Simulation summary

Formula & Case & Theory & Remark & Result \\
\hline
thermal ALD of Ni on Ni(111) from NiCl2, then O2, then NH3 & doses: 10 Pa for 2 s then 100 Pa for 10 s then 100 Pa for 10 s, with 5 s purges & a mean-field microkinetic model on optB88-vdW//rev-vdW-DF2 (worse than guessing on published processes) & this model missed its lab check; growth may be false or begin too cold, as the functionals may put it too far downhill; saturation is unsure, as dense layers rebuild the surface; unlimited, CVD-like growth from an endless supply of gas, with solid NiO favoured & net Ni gain per ALD cycle at a substrate temperature of 400 °C 2.4 atoms/nm² \\
NiSi growth by thermal ALD (Ni(C3H5)(C5H5) → SiH$_2$I$_2$) on NiSi(111) with mixed Ni/Si termination & doses: 10 Pa for 2 s then 100 Pa for 10 s, with 5 s purges & a mean-field microkinetic model on RPBE//rev-vdW-DF2 (worse than guessing on published processes) & this model missed its lab check; the model has no sink for the precursor's carbon, so any that stays limits growth; some by-products' volatility is assumed; no growth of NiSi, with solid C favoured; that may be false, as this functional puts deposition too far uphill; not yet steady & net Ni gain per ALD cycle at a substrate temperature of 300 °C 0.062 atoms/nm²; net Si gain per ALD cycle at a substrate temperature of 300 °C 0.039 atoms/nm² \\